We ran DFT-HSE06 on orthorhombic AsB<sub>4</sub>P<sub>2</sub>Sb in Amm2 (under an applied pressure of 7.5 GPa) and found that its calculated energy gap is 1.23 eV.
We ran GW (G₀W₀@r2SCAN) on monoclinic AsCoO<sub>4</sub> in C2/m (under an applied pressure of 6 GPa) and found that its calculated energy gap is 3.10 eV.
We ran WC on Pt (+3% [111] uniaxial strain) and found that its calculated energy gap is 0.00 eV. In experiments on unstrained Pt (Fm-3m), the band gap is 0 eV (a metal, no gap).
We ran DFT-PBEsol on Mo2N in Pmmn and found that its calculated energy gap is 0.00 eV. As measured, Mo2N (phase not stated) has a band gap of 0 eV (a metal, no gap).
When orthorhombic AgBiBr<sub>3</sub>Cl<sub>3</sub>Fr<sub>2</sub> in Fmm2 is calculated with DFT-HSE06, the calculated energy gap is 2.45 eV.
We ran r2SCAN-L on hexagonal C<sub>2</sub>Nb<sub>4</sub>SiSn in P-6m2 and found that its calculated energy gap is 0.00 eV.
We ran PBEsol+DMFT on hexagonal C<sub>2</sub>SSeV<sub>4</sub> in P-6m2 and found that its calculated energy gap is 0.00 eV.
We ran DFT-HSE06 on InGa2PBi2 in I-4m2 and found that its calculated energy gap is 0.00 eV.
When monoclinic As<sub>2</sub>Mo in C2/m ((001)-plane biaxial strain: -0.8%) is calculated with r2SCAN+SOC, the calculated energy gap is 0.00 eV. In experiments on unstrained As2Mo (C2/m), the band gap is 0 eV (a metal, no gap).
We ran PBEsol+U on Ba2SrMn2O8 in R-3m and found that its calculated energy gap is 1.70 eV.
We ran AM05 on zinc blende MgSe and found that its calculated energy gap is 2.66 eV. As measured, it has a band gap of 4.05 eV (zinc blende, 300 K).
We ran HLE16 on monoclinic Ag<sub>2</sub>GeHgSSe<sub>3</sub> in Cm ((001)-plane biaxial strain: +0.5%) and found that its calculated energy gap is 0.72 eV.
When monoclinic MoSe<sub>4</sub>Sn in Cm is calculated with DFT-HSE06, the calculated energy gap is 0.00 eV.
We ran rev-vdW-DF2 on SrCaN12 in F222 and found that its calculated energy gap is 3.45 eV.
We ran HISS on monoclinic Ag<sub>2</sub>B<sub>2</sub>SSe<sub>3</sub> in C2 and found that its calculated energy gap is 2.95 eV.
When La2NiCu in Amm2 is calculated with DFT (LDA), the calculated energy gap is 0.00 eV.
We ran DFT-PBEsol on TaMoIrPt in Pmmm and found that its calculated energy gap is 0.00 eV.
When Zr8LiPdAg2 in I4/mmm is calculated with WC, the calculated energy gap is 0.00 eV.
We ran DFT-HSE06 on tetragonal BaFGeSc in P4/nmm (at the lattice parameters of BaAlGeF) (remark: doubtful) and found that its calculated energy gap is 0.27 eV.
We ran DFT-r2SCAN on orthorhombic Hg<sub>3</sub>Te<sub>4</sub>Zn in Amm2 and found that its calculated energy gap is 0.00 eV.
We ran DFT-HSE06 on rhombohedral CaMgTe<sub>2</sub> in R-3m and found that its calculated energy gap is 2.34 eV.
We ran vdW-DF3-opt2 on orthorhombic Mg<sub>2</sub>O<sub>4</sub>Zr in Imma and found that its calculated energy gap is 3.84 eV.
We ran GW (G₀W₀@r2SCAN) on monoclinic CaPb<sub>2</sub>S<sub>3</sub>SrTe in Pm and found that its calculated energy gap is 2.46 eV.
We ran DD-r2SCANH on RaHfO3 in Pm-3m and found that its calculated energy gap is 6.08 eV.
When tetragonal TeZr in I4<sub>1</sub>md is calculated with DFT (LDA), the calculated energy gap is 0.00 eV.
When orthorhombic Cs<sub>2</sub>Mg<sub>4</sub>SSe<sub>3</sub> in Amm2 is calculated with DFT-HSE06, the calculated energy gap is 0.00 eV.
We ran PBEsol+D3(BJ) on AlN in F-43m (-1.5% uniaxial strain along [111]) and found that its calculated energy gap is 3.07 eV. Experimentally, unstrained AlN (zinc blende, F-43m) has a band gap of 5.34 eV (indirect).
We ran rMS-RPBEl on tetragonal BiInO<sub>2</sub>Sc in I4mm and found that its calculated energy gap is 0.00 eV.
When SeO2 in P42/mbc (+2.25% shear strain between [110] and [001]) is calculated with evGW0@PBEsol, the calculated energy gap is 5.64 eV.
We ran HSE06+D3(BJ) on trigonal S<sub>2</sub>Se<sub>4</sub>Sn<sub>2</sub>Zr in P3m1 and found that its calculated energy gap is 1.13 eV.
When rhombohedral Ga<sub>2</sub>MgTe<sub>4</sub> in R-3m is calculated with HSE06+D3(BJ), the calculated energy gap is 0.78 eV.
We ran PBEsol+D3(BJ) on trigonal AlAsSSi in P3m1 and found that its calculated energy gap is 0.48 eV.